Calculated properties

bare W(110) surface, reaction HfCl4 → HfCl3* + Cl* at a full inhibitor layer of methanethiol (bound by MeSH → CH3S* + ½ H2; 8.1 per nm²), 1.48 nm² periodic slab, gas held at 10 Pa / transition-state theory on r2SCAN+rVV10 (remark: not checked against measurements; other bonds change too; the inhibitors move aside, over an unknown barrier; with estimated vibrations) / log10 of the site-normalized forward reaction rate in s⁻¹ at 250 °C, treating the reaction as irreversible: 4.1
gaseous ZnCl(dmp)⁺, doublet, cation of: chloro(3-dimethylaminopropyl)zinc / ωB97X-D3(BJ) / vibrational zero-point energy: 4.604 eV
silanol-terminated alpha-cristobalite SiO2 (101) surface, 4.9 OH nm⁻², all single silanols, etch step (*NH)3SiF + HCl(g) → (*NH)2SiClF + *NH2 (HCl breaking the Si-N back bond; NH in place of three of the site's O neighbours), 1.63 nm² supercell / r2SCAN+rVV10 (remark: this method missed its lab check on barriers; a higher saddle may lie on the way; the saddle covers only a later part of the step) / energy barrier from the adsorbed state: 0.69 eV / transition-state energy relative to the separated reactants: 0.19 eV / effective activation energy Ea,eff (largest uphill climb from any state to a later one): 0.69 eV
Si3N4 on GaN(1-100), Ga atom (bonded to 4 N at 1.94 to 1.96 Å; 6.3 Å into the GaN from the interface) in a stack / r2SCAN ΔSCF on HSE06 geometries (remark: atoms' shifts narrowly missed their lab check; one small model of the interface) / Ga 2p CLS vs. mean BE inside GaN: -0.01 eV
rutile magnesium difluoride, Zr on the Mg site (Zr_Mg), growth conditions chosen to minimise the dopant's formation energy, chemical potentials of 0 eV (Zr) and -1.38 eV (Mg) referenced to the elements / r2SCAN with HSE06 band edges (remark: an unsure finite-size correction; not checked against measurements) / formation energy E_f of the defect with charge +2 for a Fermi level at the top of the valence band: -10.51 eV / defect formation energy at mid-gap: -1.04 eV
HCOOH adsorbed on Rh(211) / RPBE//rev-vdW-DF2 (remark: the same calculation in rev-vdW-DF2 missed its lab check on binding energies) / harmonic-oscillator adsorption free energy at 10 Pa, 200 °C: 0.80 eV / harmonic-oscillator adsorption free energy at 10 Pa, 300 °C: 1.04 eV / harmonic-oscillator adsorption free energy at 10 Pa, 400 °C: 1.28 eV
gas-phase protolysis NiCp2 + HI → NiCpI + CpH / r2SCAN-D4//ωB97X-D3(BJ) (remark: the same calculation in ωB97M-V missed its lab check on transition metals' reaction enthalpies) / enthalpy of reaction at 298 K: -7.2 kJ mol⁻¹
CsCl-type ruthenium monoaluminide, Ga on the Ru site (Ga_Ru) / r²SCAN (remark: not checked against measurements) / defect relaxation volume: 2.8 Å3 / slope of the defect formation energy versus biaxial strain in the (001) plane (tensile positive): -41 meV/% / formation energy change per unit tensile strain under [100] uniaxial stress: -14 meV/%